First-principles data

formula	system	method	remark	charge state stable throughout the band gap of amorphous InGaZnO4 [e]
germanium substituting for aluminum near the interface of amorphous Al2O3 on amorphous InGaZnO4	0.5 Å into the amorphous Al2O3 from interface 2, at a site bonded to 4 O	r²SCAN	one site in one model; shallow levels aren't counted	1
V_O near the a-SiO2/a-InGaZnO4 interface, model 2	3.2 Å into the amorphous InGaZnO4 from interface 1	HSE	one site in one model; shallow levels aren't counted; the defect moves or rebonds away from this site; a lower state of another sort isn't counted; a lower structure may be missing	2